Calculated properties

The point defect Bi$_{Sr}$ in orthorhombic SrZrO$_3$ in No. 62 (sublattice concentration 1/8) was studied in HSE (remark: doubtful: the result may have an error that comes from the set-up or the analysis), where its largest spin moment on one atom equals 0.190 μB.